Calculated properties

Calculations on an isolated Co adatom on Ni(111) under 1.5% biaxial tensile strain with RPBE yield a distance to the nearest Ni atom (at its lowest site) of 2.29 Å, a height above the clean surface's outermost atom (at its lowest site) of 1.71 Å, a Bader charge (at its lowest site) of 0.17 e, a magnitude of its Hirshfeld spin moment (at its lowest site) of 2.22 μB and an energy in the hcp hollow less that in the fcc hollow of -0.029 eV.